Simulation summary

clean (001) face of ZrO2 in the monoclinic phase, etch step *ZrCl + HCl(g) → *ZrCl-Cl + H (on 1 O), where Cl is shared with Zr (HCl splitting its H-Cl bond; once the site has reacted with 1 HCl), 1.07 nm² cell by r2SCAN+rVV10 (remark: the surface is metastable, as it has a lower form) -> r(Zr–Cl) (newly formed bond, product) 2.71 Å